{"compound": "unsupported 8-cation-layer (101) slab cleaved from ferroelectric o-ZrO₂ (Pca21)", "system": "polar axis c, with 1 × (O²⁻ added on the positive face and O²⁻ taken off on the negative face) per 37 Å² cell", "method": "r²SCAN+rVV10", "remark": "not checked against measurements", "avg. bond length (cation layer no. 7 from the +P surface) [angstrom]": 2.129, "avg. bond length (cation layer no. 8 from the +P surface) [angstrom]": 2.041}